r2SCAN gives AgBi$_6$O$_4$(AsO$_4$)$_4$ in P$\bar{1}$, No. 2 a m$_h$* (11° from a) of 9.2 m_e, an effective mass of holes in a direction inclined at 20° to [110] of 13 m_e and a hole effective mass at 4 degrees from the direction perpendicular to the ab plane of 33 m_e.
r2SCAN gives SrRhZnSi$_2$ in I$\bar{4}$m2, No. 119 a Rh 4d orbital occupancy per atom of 8.6, a DOS-weighted average of E − E$_F$ over occupied Rh 4d states of -2.63 eV, a Zn 3d orbital occupancy per atom of 9.9, a DOS-weighted average of E − E$_F$ over occupied Zn 3d states of -7.72 eV, a Si 3p orbital occupancy per atom of 3.4 and a DOS-weighted average of E − E$_F$ over occupied Si 3p states of -3.12 eV.
r2SCAN predicts that Tb$_3$GaO$_6$ in Cmc2$_1$, No. 36 has a Tb 5d orbital occupancy per atom of 1.2, a centre of gravity of the occupied Tb 5d states with respect to the top of the valence band of -2.29 eV, a Ga 4s orbital occupancy per atom of 0.5, a centre of gravity of the occupied Ga 4s states with respect to the top of the valence band of -5.14 eV, a Ga 4p orbital occupancy per atom of 0.8 and a centre of gravity of the occupied Ga 4p states with respect to the top of the valence band of -3.02 eV.
r2SCAN gives CsHgAlF$_6$ in Imma, No. 74 a F 2p orbital occupancy per atom of 5.7 and a centre of gravity of the occupied F 2p states with respect to the top of the valence band of -2.62 eV.
r2SCAN gives Zr$_8$C$_2$N in C2/m, No. 12 a real part ε$_1$ of the complex permittivity for 633 nm light of 2.3 and an Im(ε) at 633 nm of 18.
r2SCAN predicts that YbAl$_2$C$_2$ in P$\bar{3}$m1, No. 164 has a magnetic moment of 0.03 μB/atom.
r2SCAN predicts that BaSr$_2$Ca$_{10}$ in Fmmm, No. 69 has a modulus of rigidity of 7.1 GPa, a modulus of elasticity in tension of 18.4 GPa, a ν of 0.29, a theoretical density of 1.84 g cm⁻³, a bulk modulus −V(∂P/∂V) of 14.3 GPa and a universal anisotropy index A^U of 0.24.
r2SCAN gives Pd$_8$AlP$_2$ in C2/m, No. 12 a bare conduction-electron plasma energy E$_p$ of 3.93 eV, a minimum principal-axis bare plasma energy ħω_p,min of 3.57 eV, a lowest volume plasmon energy E$_p$ of 17.80 eV, a negative of the ratio of the real to the imaginary part of the permittivity at 633 nm of 0.24, a total solar absorptance of an opaque surface of 39 % and a daylight transmittance of a 10 nm film of 27 %.
r²SCAN+rVV10 shifted to the HSE06 gap predicts that Tl3ErSc2Te6 in C2/m has a RI (λ = 589 nm, ⊥ ab plane) of 3.82, a n$_b$(589 nm) of 3.91 and a real part of the refractive index for E ∥ a at 589 nm of 3.91.
r2SCAN predicts that Li(O$_2$)$_4$ in R$\bar{3}$m, No. 166 has a modulus of rigidity of 11.2 GPa, a modulus of elasticity in tension of 28.2 GPa, a ν of 0.26, a theoretical density of 2.05 g cm⁻³, a bulk modulus −V(∂P/∂V) of 19.0 GPa and a universal anisotropy index A^U of 0.36.
r2SCAN predicts that CrSbSe in P2$_1$/c, No. 14 has a formation energy per atom of -0.41 eV atom⁻¹.
r²SCAN+rVV10 shifted to the HSE06 gap predicts that Sr$_3$CrP$_3$ in Cmce, No. 64 has a calculated onset–gap separation (E$_{onset}$ − E$_{gap}$) of 0.19 eV, a direct absorption edge (α = 10 μm⁻¹) of 0.82 eV, an α$_{dir}$(589 nm) of 10 per μm and a maximum theoretical PV efficiency for a 0.5-micrometer-thick absorber (direct absorption only) of 15.0 %.
r2SCAN predicts that Pd$_3$Pt$_4$ in Immm, No. 71 has a magnetic moment of 0.38 μB/atom.
r2SCAN predicts that Ti$_2$Nb$_8$Mo in C2/m, No. 12 has a K$_0$ of 168 GPa.
r²SCAN+rVV10 gives Zn$_2$Sn$_2$As$_3$P in C2, No. 5 an elastic stiffness constant C$_{46}$ of 0.0 GPa.
r²SCAN+rVV10 predicts that C$_{15}$H$_{20}$BrNO$_3$ in P2$_1$, No. 4 has a modulus of the bromine nuclear quadrupole coupling e²Qq/h of 553 MHz and a Br NQR frequency ν$_{NQR}$ (highest line) of 277 MHz.
r²SCAN+rVV10 predicts that RuSb$_2$Te in Immm, No. 71 has a Te 5s orbital occupancy per atom of 1.8, a DOS-weighted average of E − E$_F$ over occupied Te 5s states of -12.20 eV, a Te 5p orbital occupancy per atom of 3.9 and a DOS-weighted average of E − E$_F$ over occupied Te 5p states of -4.02 eV.
r2SCAN predicts that Mn$_5$NiPd$_6$ in Immm, No. 71 has a d$_{NN}$(Mn–Pd) of 2.65 Å and a d$_{NN}$(Ni–Pd) of 2.70 Å.
r2SCAN gives Ca$_2$LaNi$_9$ in R$\bar{3}$m, No. 166 an average Ca Bader charge of 1.26 e, an average La Bader charge of 1.41 e and an average Ni Bader charge of -0.44 e.
r2SCAN predicts that Sc$_{11}$Rh$_4$Al$_9$ in Cmmm, No. 65 has a Sc 3d orbital occupancy per atom of 1.9, a DOS-weighted average of E − E$_F$ over occupied Sc 3d states of -1.86 eV, a Rh 4d orbital occupancy per atom of 8.4, a DOS-weighted average of E − E$_F$ over occupied Rh 4d states of -2.80 eV, an Al 3p orbital occupancy per atom of 2.5 and a DOS-weighted average of E − E$_F$ over occupied Al 3p states of -2.39 eV.
r2SCAN gives MnRh5Zn6 in Immm a manganese 3d density of states at the Fermi energy per eV per manganese atom of 0.17, a rhodium 4d density of states at the Fermi energy per eV per rhodium atom of 0.40 and a zinc 3d density of states at the Fermi energy per eV per zinc atom of 0.013.
r2SCAN gives LaIrIn in Pnma, No. 62 a ρλ along the worst axis of 41.9 ×10⁻¹⁶ Ω m².
r²SCAN+rVV10 predicts that C22H24CuN4O4 in P-1 has a band-gap shift per unit pressure of -12.9 meV/GPa, a calculated ∂E$_g$/∂(ln V) of 0.15 eV, a calculated slope of the minimum direct gap vs. ln(V/V$_0$) of -0.26 eV and a bulk modulus −V(∂P/∂V) of 11.7 GPa.
HSE06 predicts that Y$_2$Co$_2$Ge$_2$C in C2/m, No. 12 has a largest unsigned sphere-projected magnetic moment among cobalt sites of 1.41 μ_B.